Computed values

According to r²SCAN, Sc4Ni2Pt (R-3m) has a λ at the reflectance dip of 390 nm and a reflectivity at the bottom of the spectral dip of 38 %.
According to r2SCAN+rVV10, rhombohedral FrTlCl3 (francium thallium chloride) (R-3) has a calculated electronic band gap of 1.17 eV.
At the r²SCAN level, KPtNpS3 (Cmcm) shows a calculated electronic band gap E_g with SOC included of 0.00 eV.
According to r2SCAN+rVV10, tetragonal AgBr2ClNa2 (I4/mmm) has an average electron effective mass of 0.36 m0.
At the r2SCAN+rVV10 level, tetragonal RbNdSe4 (rubidium neodymium selenide) (P4/nbm) shows a hole effective mass in the ab plane of 0.31 m0.
At the r2SCAN+rVV10 level, Bi (C2/m) shows an elastic tensor component C46 of 0.7 GPa.
According to r2SCAN+U, CrVO4-type titanium(III) phosphate has a calculated direct band gap of 2.30 eV.
At the r²SCAN level, orthorhombic Tb-Al compound TbAl (Pbcm) shows an interband imaginary permittivity ε″ at 0.5 eV of 66, an interband imaginary permittivity ε″ at 0.75 eV of 48, an interband imaginary permittivity ε″ at 1 eV of 43, an interband imaginary permittivity ε″ at 1.25 eV of 32, an interband imaginary permittivity ε″ at 1.5 eV of 30 and an interband imaginary permittivity ε″ at 2 eV of 20.
According to r2SCAN+rVV10, hexagonal Rb4K2BiAs (rubidium potassium bismuth arsenide) (P-6m2) has an electron occupation of the 4p subshell per rubidium atom of 6.0, a rubidium 4p band centre (filled states only, valence band top at zero) of -12.33 eV, an electron occupation of the 3p subshell per potassium atom of 6.0, a potassium 3p band centre (filled states only, valence band top at zero) of -14.81 eV, an electron occupation of the 6s subshell per bismuth atom of 1.8 and a bismuth 6s band centre (filled states only, valence band top at zero) of -9.00 eV.
According to r2SCAN+rVV10, orthorhombic Sc3Te4 (scandium telluride) (Pbam) has a N_3d(E_F) of Sc in states/(eV·Sc atom) of 0.70, a N_5s(E_F) of Te in states/(eV·Te atom) of 0.002 and a N_5p(E_F) of Te in states/(eV·Te atom) of 0.045.
According to r²SCAN, Gd3Pt2Si4 (C2/m) has a Pt–Si nearest-neighbor distance of 2.36 Å, a minimum Si–Si interatomic distance of 2.36 Å and a Gd–Si nearest-neighbor distance of 3.10 Å.
According to r2SCAN+rVV10, tetragonal strontium fluoroiodide (P4/nmm) has an average electron effective mass of 0.61 m0.
According to r2SCAN+rVV10, monoclinic titanium tetrachloride (P21/c) has a V_zz at the Ti nucleus of 0.29 ×10²¹ V/m², an asymmetry parameter of the electric field gradient at Ti of 0.63, a magnitude of the Ti quadrupole coupling constant of 1.75 MHz and a Ti NQR frequency ν_NQR (highest line) of 0.359 MHz.
According to r²SCAN, tetragonal Li-Tl-Sn compound Li4Tl3Sn (I4/mmm) has a plasma energy ħω_p of 6.85 eV, an rms Fermi velocity ⟨v_F²⟩^(1/2) of 12.0 ×10⁵ m/s, a product of resistivity and mean free path of 13.1 ×10⁻¹⁶ Ω m², an ω_p,min of 5.99 eV, a ħω_p (max) of 8.30 eV and a ρλ along the most favorable axis of 9.28 ×10⁻¹⁶ Ω m².
At the r2SCAN+rVV10 level, orthorhombic ordered LaSb0.75As0.25 (Cmmm) shows a ρλ along the worst axis of 309 ×10⁻¹⁶ Ω m².
According to HSE06, hexagonal ZnWN2 (zinc tungsten nitride) (P63/mmc) has a calculated direct band gap of 2.38 eV, a calculated electronic band gap E_g with SOC included of 0.95 eV and a calculated smallest same-k valence-to-conduction gap with SOC of 2.35 eV.
According to r²SCAN, monoclinic Bi2Ge2O7 (C2/m) has an energy offset between the first and second valence bands of 1.07 eV.
At the r²SCAN level, hexagonal Ca3Ag5F12 (calcium silver fluoride) (P-62m) shows an E_f of -2.48 eV per atom.
According to GW (G₀W₀@r2SCAN), monoclinic magnesium dimolybdate (P21/c) has a calculated electronic band gap of 6.38 eV.
At the r2SCAN+U level, rhombohedral K2TlNi3F12 (potassium thallium nickel fluoride) (R-3m) shows an average K Bader charge of 0.94 e, an average Tl Bader charge of 1.93 e, an average Ni Bader charge of 1.60 e and an average F Bader charge of -0.72 e.
At the r2SCAN+U shifted to the HSE06 gap level, monoclinic CsCoScF6 (cesium cobalt scandium fluoride) (C2/m) shows a static refractive index n(0) of 1.49, an ε_inf of 2.21, a n(589 nm) of 1.50, a double refraction at long wavelengths of 0.025, a Δn(589 nm) of 0.027 and an Abbe's number of 72.
At the r2SCAN+rVV10 level, trigonal cesium bismuth bromide (P-3m1) shows a V_zz at the Bi nucleus of -2.77 ×10²¹ V/m², an asymmetry parameter of the electric field gradient at Bi of 0.00, a magnitude of the Bi quadrupole coupling constant of 28.3 MHz and a Bi NQR frequency ν_NQR (highest line) of 4.71 MHz.
According to r2SCAN+U, tetragonal CoO4Sb2 (P42/m) has an elastic tensor component C16 of 0.3 GPa.
According to r²SCAN, Zr5AgPb3 (P63/mcm) has an elastic tensor component C11 of 191 GPa, an elastic tensor component C12 of 86.7 GPa, an elastic tensor component C13 of 54.6 GPa, an elastic tensor component C33 of 203 GPa and an elastic tensor component C44 of 41.8 GPa.